1. self-supporting (110)-cut sheet of tetragonal anatase (I41/amd) TiO₂ made up of 4 layers of cations, unpassivated: one-shot HSE06 on r2SCAN+rVV10 orbitals and geometries (remark: not checked against measurements; these methods wrongly put other TiO2 phases below rutile) energy relative to bulk rutile (P42/mnm) 740.6 meV per cation, total energy of the uncleaved crystal relative to that of bulk rutile (space group P42/mnm) -90.5 meV per cation